{"compound": "acetic acid adsorbed on Ru(0001), with a quarter layer of O in hcp hollows (2×2)", "system": "coverage 0.99 per nm², intact", "method": "r2SCAN+rVV10", "shortest bond from adsorbate O to surface Ru [Å]": 2.13, "shortest hydrogen bond (O-H···O), adsorbate H to acceptor [Å]": 1.59, "largest change in carbon-oxygen bond length on adsorption [Å]": -0.052, "largest change in oxygen-hydrogen bond length on adsorption [Å]": 0.038, "largest change in carbon-hydrogen bond length on adsorption [Å]": 0.008}
{"compound": "O2 adsorbed on bare RuO2(110)", "system": "coverage 0.85 per nm², intact", "method": "rev-vdW-DF2", "shortest bond from adsorbate O to surface Ru [Å]": 2.01}
{"compound": "EtCOOH adsorbed on bare RuAl(110)", "system": "coverage 1.00 per nm², intact", "method": "r2SCAN+rVV10", "shortest bond from adsorbate O to surface Ru [Å]": 2.22, "shortest bond from adsorbate C to surface Ru [Å]": 2.07, "shortest bond from adsorbate O to surface Al [Å]": 1.93, "largest change in carbon-oxygen bond length on adsorption [Å]": 0.158}